| compound | space group | system | measured | method | remark | result |
|---|---|---|---|---|---|---|
| CsLiMgS$_{2}$ | No. 119 | (100)-oriented surface, 6.2 Å thick layer | - | HSE06 hybrid DFT | - | calculated VBM–CBM gap 2.52 eV |
| gupeiite (Fe$_{3}$Si) | - | - | ordered moment = 2.23 μB (DO3, for Fe, D site, 8 nearest Fe neighbours, neutron diffraction) | DFT-LDA | - | density of states within about 0.4 eV of the Fermi energy 1.056 states/eV per atom; spin polarization near the Fermi level 20.32 %; largest atomic spin magnetic moment 2.440 μ_B |
| PtS$_{2}$ | - | iron substituting for platinum (Fe$_{\mathrm{Pt}}$) in a sheet, dopant: Fe, 25% | - | LAK | - | work function Φ 5.96 eV |
| AgMnZn | No. 129 | (110)-oriented surface, 5.9 Å thick layer | - | optPBE-vdW | - | work function Φ 4.67 eV |
| Pt$_{4}$Si$_{4}$Ti$_{3}$ | No. 12 | neutral silicon vacancy (V$_{\mathrm{Si}}$) (next to 2 Pt, 1 Si and 6 Ti), 33-site supercell | - | rMS-RPBEl | - | density of states within about 0.4 eV of the Fermi energy 0.485 states/eV per atom |
| O$_{4}$WZn | - | (001) slab, approximately 8 Å in thickness, {101}-oriented in the parent tetragonal frame, sulfur in place of the outermost oxygen | - | r2SCAN meta-GGA | - | EA 5.54 eV |
| CuFeO | No. 129 | - | - | MVS | not the ground state | magnetic moment 1.32 μ_B/atom |
| ordered Cd$_{0.8}$Hg$_{0.2}$S$_{0.6}$Se$_{0.4}$ | No. 160 | (010)-oriented surface, 6.3 Å thick layer | - | HSE06 hybrid DFT | - | calculated E$_{g}$ (direct) 2.341 eV |
| HfS$_{2}$Sn | No. 166 | (10$\bar{1}$0)-oriented surface, 10.0 Å thick layer | - | DFT (PBEsol) | - | work function Φ 4.43 eV |
| Cd$_{2}$HgO$_{3}$ | No. 44 | (010)-oriented surface, 21.7 Å thick layer | - | HLE17 | - | calculated E$_{g}$ (direct) 0.623 eV |
| GeO$_{4}$Rh | No. 65 | (010)-oriented surface, 12.6 Å thick layer | - | WC | - | density of states within about 0.2 eV of the Fermi energy 0.499 states/eV per atom |
| InGa2As3 | C2 | (100) surface, 12.3 Å film | - | DFT (PBEsol) | - | EA 4.10 eV |
| Au$_{2}$GeSb | No. 166 | (11$\bar{2}$0)-oriented surface, 4.0 Å thick layer | - | SCAN+rVV10 | doubtful | work function Φ 4.52 eV |
| Mo$_{6}$NbTaTi | No. 42 | zirconium substituting for niobium (Zr$_{\mathrm{Nb}}$), 1/4 substitution | - | N12 | doubtful: it includes the strain energy of another functional's geometry | substitution energy 0.59 eV |
| BaGaZn | No. 62 | (010)-oriented surface, 7.3 Å thick layer | - | HSE06 hybrid DFT | - | work function Φ 2.79 eV |
| Te$_{4}$Tl$_{4}$Zr | No. 12 | (110)-oriented surface, 4.0 Å thick layer | - | HSE06 hybrid DFT | - | ionization potential (IP) 4.56 eV |
| Al$_{11}$Hf$_{8}$SnW$_{4}$ | No. 12 | - | - | TPSS | - | density of states within about 0.4 eV of the Fermi energy 0.611 states/eV per atom |
| beta′-MoO$_{3}$ | No. 14 | rhodium substituting for molybdenum (Rh$_{\mathrm{Mo}}$) (site 2 of 2), 1/8 substitution | - | r2SCAN meta-GGA | - | net spin magnetization integrated over the cell 3 μ_B; largest atomic spin magnetic moment 0.902 μ_B |
| HfPd3Ga2 | P-3m1 | neutral Ga vacancy (next to 6 Hf and 8 Pd), 36-atom cell | - | DFT (PBEsol) | - | density of states within about 0.4 eV of the Fermi energy 0.448 states/eV per atom |
| NbSe$_{2}$Te$_{2}$Zr | No. 10 | chlorine substituting for tellurium (Cl$_{\mathrm{Te}}$), 1/8 substitution | - | DFT-LDA | - | density of states within about 0.4 eV of the Fermi energy 0.481 states/eV per atom |
| Mg5NiRh5P | C2/m | middle pair | - | AM05 | doubtful: it includes the strain energy of another functional's geometry | defect–defect interaction energy (negative if attractive) -0.018 eV |
| RhRu | - | (10$\bar{1}$1) slab, t$_{film}$ ≈ 9 Å, surface ∥ parent {20-21}_hex | - | r2SCAN meta-GGA | - | density of states within about 0.2 eV of the Fermi energy 1.327 states/eV per atom |
| MgCdZn2O4 | Pmm2 | neutral Mg vacancy, 32-atom cell | - | r2SCAN meta-GGA | - | net spin magnetization integrated over the cell 2 μ_B; largest atomic spin magnetic moment 0.386 μ_B |
| Mn$_{3}$Nb$_{2}$Rh | No. 194 | - | - | HSE12s | - | density of states within about 0.4 eV of the Fermi energy 0.698 states/eV per atom |